Calculated properties

## LaAu2ZnGa2 (P-3m1, trigonal)
r²SCAN results
D(EF) with spin-orbit interaction: 0.44 per eV per atom

## Li2Ba2UO6 (R-3m, rhombohedral)
r²SCAN results
modulus of the oxygen nuclear quadrupole coupling e²Qq/h: 0.559 MHz
highest O NQR frequency: 0.161 MHz